RuPt (space group P4/mmm) (on the lattice of FePt) was studied in AM05, where its density of states within about 0.2 eV of the Fermi level equals 1.224 states/eV per atom and its mean Fermi velocity equals 5.334 10⁵ m/s.

HfMoWC₂ (space group R3m) (on the lattice of HfTiWC2) was studied in DFT (r2SCAN), where its density of states within about 0.2 eV of the Fermi level equals 0.659 states/eV per atom, its Drude plasma energy (mean over directions) equals 4.836 eV, its Drude plasma energy (in the basal plane) equals 4.595 eV, its Drude plasma energy (along c) equals 5.284 eV, its resistivity times mean free path, ρλ (mean over directions) equals 9.028 10⁻¹⁶ Ω m² and its resistivity times mean free path, ρλ (in the basal plane) equals 9.676 10⁻¹⁶ Ω m².

Sn₃Sb₂Se₆ (space group P-31m) was studied in DFT-PBEsol, where its density of states within about 0.4 eV of the Fermi level equals 0.183 states/eV per atom, its shear modulus (Hill average) equals 18.51 GPa, its Young's modulus (Hill average) equals 48.46 GPa, its elastic constant C11 equals 53.81 GPa, its elastic constant C12 equals 28.76 GPa and its elastic constant C13 equals 35.67 GPa.

Within DFT (r2SCAN), ordered RaBa₁.₅Sr₀.₅Se₃ (space group Cm) (remark: doubtful) is found to have an electron effective mass of 0.43 electron masses.

BaSr₂Zn₃O₆ (space group C2) was studied in DFT (r2SCAN), where its lowest optical phonon at the zone centre (negative if imaginary) equals 59.79 cm⁻¹, its mean electronic relative permittivity equals 3.723 and its long-wavelength refractive index (mean over directions) equals 1.929.

Within DFT-PBEsol, ordered CuGaTe₀.₅Se₁.₅ (space group C2) is found to have a calculated band gap of 0.16 eV.

half-Heusler ZrCoAs was studied in PET-OMat-S (machine-learned potential), where its longitudinal speed of sound in a polycrystal equals 5.700 km/s, its transverse speed of sound in a polycrystal equals 3.321 km/s and its elastic Debye temperature equals 430.2 K.

Within DFT (r2SCAN), ordered ZnS₀.₅Se₀.₂₅Te₀.₂₅ (space group I-4) is found to have a lowest optical phonon at the zone centre (negative if imaginary) of 74.12 cm⁻¹, a mean lattice thermal conductivity at 300 K of 14.19 W/(m K), a lattice thermal conductivity across the c axis at 300 K of 14.05 W/(m K), a lattice thermal conductivity along the c axis at 300 K of 14.46 W/(m K) and a mean lattice thermal conductivity at 300 K with a single isotope of each element of 15.08 W/(m K).

ordered Sc₀.₂In₀.₆Al₀.₂N (space group R3m) (+3% uniaxial strain along [1-100]) was studied in DFT (r2SCAN), where its lowest optical phonon at the zone centre (negative if imaginary) equals 54.26 cm⁻¹.

ZrNbSi₂Sb₂ (space group P4mm) was studied in DFT (r2SCAN), where its formation energy equals -0.54 eV per atom.

Within HSE12s, Sr2CuCoSi2 (space group P-4m2) is found to have a calculated band gap of 0.00 eV.

Within hybrid DFT (HSE06), BaAlP₂O₈ (space group P-3m1) is found to have a volume of 13.6 Å³ per atom.

BiSb₃P₄Te₄ (space group P1) was studied in r2SCAN+D4, where its calculated band gap equals 0.45 eV.

Within DFT-PBEsol, AuIn₄AlSe₈ (space group P-42m) is found to have a calculated smallest direct gap of 0.276 eV.

Within DFT-PBEsol, Ga4AlP4Sb (space group Imm2) (-3% biaxial strain in the (001) plane, other dimensions held) (remark: without LO-TO splitting) is found to have a highest zone-center phonon of 475 cm⁻¹.

Within HSEsol, Sc2ZnAl (space group P4/mmm) (+2% biaxial strain in the (110) plane) is found to have a calculated band gap of 0.00 eV.